Calculated properties

Calculations on RuNbO₄ (space group Cmmm) with PBEsol yield a lowest ω_opt(Γ) (< 0 if imaginary) of -182.4 cm^-1.
With PET-MAD-S 1.6 (machine-learned potential), we obtain for HgZn2SeTe2 (space group Imm2) a lowest ω_opt(Γ) (< 0 if imaginary) of 33.11 cm^-1.
Calculations on Al₃NPSb (space group Cm) with MACE-MPA-0 (machine-learned potential) (remark: doubtful: it relaxed to a cell whose proportions differ from the given one's by over 8%) yield a lowest ω_opt(Γ) (< 0 if imaginary) of 98.21 cm^-1.
Calculations on YScN₂ (space group P4/nmm) with PBE yield a lowest ω_opt(Γ) (< 0 if imaginary) of 119.3 cm^-1.
Calculations on HfMoC (space group P3m1) with PBE yield a lowest ω_opt(Γ) (< 0 if imaginary) of 123.4 cm^-1.
With PBEsol, we obtain for Cr₂Te₃ (space group R3̄) a lowest ω_opt(Γ) (< 0 if imaginary) of 83.11 cm^-1.
With PET-MAD-S 1.6 (machine-learned potential), we obtain for TiTaAl4 (space group Amm2) a lowest ω_opt(Γ) (< 0 if imaginary) of 166.8 cm^-1.
Calculations on TiMo₃N₂ (space group Imm2) with MACE-MPA-0 (machine-learned potential) yield a lowest ω_opt(Γ) (< 0 if imaginary) of 97.09 cm^-1.
Calculations on Al₆P₂As₃Sb (space group Cm) with PBE yield a lowest ω_opt(Γ) (< 0 if imaginary) of 73.62 cm^-1.
With PBE, we obtain for InAl₄Sb₅ (space group R3m) a lowest ω_opt(Γ) (< 0 if imaginary) of 30.96 cm^-1.
Calculations on Y2Sc3N5 (space group Immm) with PBE yield a lowest ω_opt(Γ) (< 0 if imaginary) of 36.80 cm^-1.
Calculations on Cd4HgTe5 (space group Imm2) with PET-OMat-S (machine-learned potential) yield a lowest ω_opt(Γ) (< 0 if imaginary) of 22.35 cm^-1.
With PBEsol, we obtain for Cd₃SSeTe (space group Cm) a lowest ω_opt(Γ) (< 0 if imaginary) of 38.00 cm^-1.
With PET-OMAD-S+D3(BJ) (machine-learned potential), we obtain for MgCdCl₄ (space group C2/m) a lowest ω_opt(Γ) (< 0 if imaginary) of 69.21 cm^-1.
With PET-MAD-S 1.6 (machine-learned potential), we obtain for AgCuPdSn (space group Pmn21) a lowest ω_opt(Γ) (< 0 if imaginary) of 49.57 cm^-1.
Calculations on InGaSe₂ (space group R3m) with PBE+D3(BJ) yield a lowest ω_opt(Γ) (< 0 if imaginary) of 44.26 cm^-1.